Calculated properties

At the SevenNet-0 (machine-learned potential) level, the (010) surface of CdZn2O3 in Cc (15.1 Å film) shows a specific surface energy of 0.77 J/m^2.
At the DFT-PBEsol level, the (110) surface of CdO in I4/mcm (10.8 Å film) shows a specific surface energy of 0.66 J/m^2. In experiments on CdO (Fm-3m), the mean surface energy is 0.5 J/m² (rough surface enthalpy from heat of dissolution of powder, heat of solution calorimetry).
According to DFT-PBEsol, the (11-20) surface plane of CoSrSeO6 in P312 (slab thickness = 9.7 Å) (remark: doubtful) has a specific surface energy of 0.82 J/m^2.
At the SevenNet-0 (machine-learned potential) level, the (001) surface plane of Pt6MnTi5 in Immm (slab thickness = 5.9 Å) shows a specific surface energy of 1.45 J/m^2.
According to DFT-r2SCAN, the (100) surface of YTaAl in P4/nmm (6.1 Å film) has a specific surface energy of 1.80 J/m^2.
According to HISS, the (110) surface of In2PSb in I-42d (6.6 Å film) (remark: doubtful: it includes the strain energy of another functional's geometry) has a specific surface energy of 0.63 J/m^2.
At the BEEF-vdW level, the (100) surface of BaPt2Zn2 in I4/mmm (10.8 Å film) (remark: doubtful: it includes the strain energy of another functional's geometry) shows a specific surface energy of 0.86 J/m^2.
According to WC, the (010) surface of V5Pd in C2/m (9.1 Å film) (remark: doubtful: it includes the strain energy of another functional's geometry) has a specific surface energy of 2.98 J/m^2.
According to DFT-r2SCAN, the (101) surface plane of K2SCl4Br2 in I4/m (slab thickness = 17.0 Å) has a specific surface energy of 0.09 J/m^2.
According to PET-MAD-S 1.6 (machine-learned potential), the (010) surface plane of PtSc6Se5 in C2/m (slab thickness = 5.7 Å) has a specific surface energy of 0.83 J/m^2.
According to DFT-HSE06, the (100) surface plane of Cd4AsSe2I in I-42m (slab thickness = 9.3 Å) has a specific surface energy of 0.36 J/m^2.
According to DFT-HSE06, the (100) surface plane of Co2La3Si2N3 in I4/mmm (slab thickness = 7.5 Å) (remark: doubtful: it includes the strain energy of another functional's geometry) has a specific surface energy of 1.64 J/m^2.